Calculated properties

Within HSE06, Zn4S3Se [P-4m2] is found to have a volume of 20.7 Å³/atom.

Within r²SCAN-L, AgZnTa [P4/nmm] is found to have a volume of 16.7 Å³/atom.

SrMoF6 [I4/m] was studied in r²SCAN, where its volume equals 20.8 Å³/atom.

RuWVTa [P4mm] (uniaxially strained by -3% along [110]) was studied in HSE06, where its volume equals 14.9 Å³/atom.